First-principles data

We ran r2SCAN on Ba2MgZn4Al3 in P-4m2 and found that its average volume per atom is 23.3 Å^3/atom.
We ran r2SCAN+U+rVV10 on RbCdVBr6 in C2 and found that its Br 4p PDOS per atom integrated over occupied states is 5.5 and its barycentre of the filled part of the Br 4p band referenced to the valence band edge Ev is -1.66 eV.
We ran r2SCAN on Sr4Ag3Au in Pmm2 (remark: metallic, and in good metals electrons carry most of the heat) and found that its ratio of bulk to shear moduli (K/G) is 2.09, its P-wave velocity VP is 3.04 km s⁻¹, its S-wave velocity VS is 1.64 km s⁻¹, its vm is 1.83 km s⁻¹, its Debye temperature is 174 K and its glass limit of κ_lat is 0.36 W/mK.
When ordered LaMg0.5Zn0.5 in P4/mmm is calculated with r2SCAN, the nearest-neighbour bond length d(La–Zn) is 3.23 angstrom and the nearest-neighbour bond length d(La–Mg) is 3.48 angstrom.
When SnSb4Te7 in P-3m1 is calculated with r2SCAN+rVV10, the incompressibility is 33 GPa.
When Ba6Ge2Bi in Immm is calculated with r2SCAN, the average volume per atom is 42.4 Å^3/atom.
When SrNiSi in Pnma is calculated with r2SCAN, the visible light transmittance of a 10 nm film is 43 %, the width of the photon-energy range with hyperbolic dispersion is 0.00 eV and the average interband contribution to Im(ε) in the 800–2500 nm range is 33.
We ran r2SCAN on CaPtGa3 in I4mm and found that its CIE L* is 87, its CIELAB a* (+ red, − green) is -4, its b* is 13 and its C*ab is 14.
We ran r2SCAN shifted to the HSE06 gap on Nd2O2(O2) in C2/m (remark: 4f levels left out) and found that its optical absorption edge at 1 μm⁻¹ (direct transitions only) is 5.51 eV, its calculated absorption threshold measured from the band-gap energy is 0.25 eV, its optical absorption edge at 10 μm⁻¹ (direct transitions only) is 5.79 eV, its absorption coefficient at 589 nm from direct transitions is 0.00 per μm and its ideal solar cell efficiency for a 0.5 μm thick absorber with direct absorption only is 0.0 %.
When Pd7GeP2 in I4/mmm is calculated with r2SCAN, the CIE L* is 81, the CIELAB a* (+ red, − green) is -2, the b* is 9 and the C*ab is 9.
When C9H13ClCuN2O3 in P2_1 is calculated with r2SCAN+rVV10, the E_hull is 185 meV per atom, the cohesive energy is 4.60 eV atom⁻¹ and the density is 1.83 g cm⁻³.
We ran r2SCAN on ScNbB4 in Immm and found that its elastic stiffness constant C11 is 614 GPa, its elastic stiffness constant C12 is 50.6 GPa, its elastic stiffness constant C13 is 121 GPa, its elastic stiffness constant C22 is 632 GPa, its elastic stiffness constant C23 is 111 GPa and its elastic stiffness constant C33 is 441 GPa.
We ran r2SCAN+rVV10 on C5H5CuN3O5 in Pnma and found that its largest magnetic moment from the spin density integrated over an atomic sphere is 0.66 μB and its energy difference E_non-AM − EAM between the most stable non-altermagnetic and altermagnetic orders is -7.6 meV per magnetic atom.
We ran r2SCAN on Rb5Pu2O8(O2)2 in P-1 and found that its average volume per atom is 22.1 Å^3/atom.
When C3H3CsN2O3S in P2_1/c is calculated with r2SCAN+rVV10, the absolute value of eQV_zz/h at the sulfur nucleus is 1.66 MHz and the highest-frequency S NQR line is 0.876 MHz.
We ran r2SCAN on MnNiZn in Imm2 and found that its absolute value of eQV_zz/h at the nickel nucleus is 10.5 MHz, its highest-frequency Ni NQR line is 5.78 MHz, its zinc electric field gradient (Vzz) is -2.12 ×10²¹ V/m², its quadrupole asymmetry parameter for zinc is 0.39, its absolute value of eQV_zz/h at the zinc nucleus is 6.26 MHz and its highest-frequency Zn NQR line is 1.83 MHz.